DFT (LDA) gives ZrO2 with the monoclinic P21/c structure, Mn acceptors on 9.38% of the cation sublattice, O-site vacancies (4.69%) providing charge compensation (fully relaxed, single Zr29Mn3O61 SQS) (remark: not checked against measurements; a more distorted form of the stress-free polar phase is lower) a relative energy (polar Pca2_1 phase = 0) of -26.1 meV per formula unit.
DFT-r2SCAN gives C substituting for Si at the coincidence interface of C54 TiSi2(001) with Si-terminated 3C-SiC(111) (solute coverage of one atom per 0.59 nm², surface unit cells matched 3:7, relative rotation 10.7°, 1.6% and 1% strain on SiC, a < b < c setting) (remark: this method missed its lab check; an idealized interface, with no sites tried inside the SiC) a Rice-Wang ΔW_sep per solute, solute retained on the cleaved TiSi2 surface (< 0 embrittling) of -0.23 eV and a change in work of separation per unit area, solute on the TiSi2 fracture surface of -0.06 J/m2.
r2SCAN+rVV10 predicts that a shorted capacitor of tetragonal (P4mm) PbTiO3 (001) between SrO-ended SrRuO3(001) electrodes (17 cation planes thick, ending in TiO2, at -3% biaxial strain, cubic perovskite SrRuO3 strained to fit the film, abrupt single-domain model, planes counted from the interface that the polarization points away from) (remark: not checked against measurements) has a local cation–anion polar displacement normal to the interface at cation plane 13 of 0.39 angstrom, a local cation–anion polar displacement normal to the interface at cation plane 14 of 0.47 angstrom, a local cation–anion polar displacement normal to the interface at cation plane 15 of 0.38 angstrom, a local cation–anion polar displacement normal to the interface at cation plane 16 of 0.43 angstrom and a local cation–anion polar displacement normal to the interface at cation plane 17 of 0.32 angstrom.
RPA@PBEsol//r2SCAN+rVV10 gives AlMe3 adsorbed on Si(111), with one OH on each top Si atom (associative (non-dissociative) adsorption at 0.87 nm⁻²) (remark: not checked against measurements; an idealized termination; counts from the monomer, though the vapour can be largely dimers) an adsorption energy (negative if bound) of -0.91 eV.